Computed values

With GFN1-xTB (tight binding), we obtain for zinc-blende AlP in F-43m (+2% uniaxial strain along [110]) an energy relative to the unstrained cell of 2.432 meV/atom and a uniaxial stress, positive in tension of 1.803 GPa.
With r²SCAN+D3(BJ)-ATM, we obtain for ilmenite-type ZnTiO3 in R-3 (+1.2% biaxial strain in the (0001) plane) an energy relative to the unstrained cell of 3.914 meV/atom and a mean in-plane stress, positive in tension of 5.067 GPa.
With PET-OMAD-S (machine-learned potential), we obtain for tetragonal Nb2Co in I4/mcm, No. 140 (-3% equibiaxial strain in (110)) an energy relative to the unstrained cell of 13.65 meV/atom and a mean in-plane stress, positive in tension of -5.565 GPa.
With PET-OMAD-S+D3(BJ) (machine-learned potential), we obtain for Janus SnSSe (+1% uniaxial strain parallel to [11-20]) (remark: doubtful: it relaxed to a cell whose proportions differ from the given one's by over 8%) an energy relative to the unstrained cell of 0.640 meV/atom and a uniaxial stress, positive in tension of 0.895 GPa.
Calculations on Ag3PO4 in P-3m1 (+0.5% uniaxial strain along [11-20]) with r²SCAN yield an energy relative to the unstrained cell of 0.075 meV/atom and a uniaxial stress, positive in tension of 0.355 GPa.
Calculations on α-PbO2-type SnO2 (under +3.6% shear between [010] and [100]) with MACE-MPA-0+D3(BJ) (machine-learned potential) yield an energy relative to the unstrained cell of 5.427 meV/atom and a shear stress of 4.002 GPa.
With PBEsol, we obtain for Al2PSb in R3m (+2.25% uniaxial strain along [0001], other dimensions held) an energy relative to the unstrained cell of 5.014 meV/atom and a uniaxial stress, positive in tension of 2.870 GPa.
With SG4, we obtain for monoclinic Cd2Ge2AsP3 in C2, No. 5 (+2% strain along the [100] axis, no transverse cell relaxation) an energy relative to the unstrained cell of 2.995 meV/atom and a uniaxial stress, positive in tension of 2.179 GPa.
With rVV10, we obtain for laitakarite (Bi4Se3) in R-3m (-3% uniaxial strain along [1-100]) an energy relative to the unstrained cell of 3.290 meV/atom and a uniaxial stress, positive in tension of -1.185 GPa.
With PET-OMAD-S (machine-learned potential), we obtain for Y3Ru2Au in P4/mmm (+3% uniaxial strain along [100]) an energy relative to the unstrained cell of 6.642 meV/atom and a uniaxial stress, positive in tension of 3.507 GPa.
With PET-OMat-S+D3(BJ) (machine-learned potential), we obtain for Mg4ZnO5 in I4/mmm (+2.4% biaxial strain in the (001) plane) an energy relative to the unstrained cell of 9.814 meV/atom and a mean in-plane stress, positive in tension of 6.526 GPa.
With vdW-DF, we obtain for monoclinic HgPtCl6 in C2/m, No. 12 (-1.5% uniaxial strain parallel to [001]) an energy relative to the unstrained cell of 0.485 meV/atom and a uniaxial stress, positive in tension of -0.386 GPa.